Computed values

additional calcium atom in the amorphous Si₂N₂O matrix, in the 0 charge state, mean over the most stable site of each cell / DFT (r2SCAN) (remark: this method missed its lab check; a learned potential made the glass; the guest binds to a flaw of the glass in some cells) / first-neighbour distance of the Ca atom: 2.26 angstrom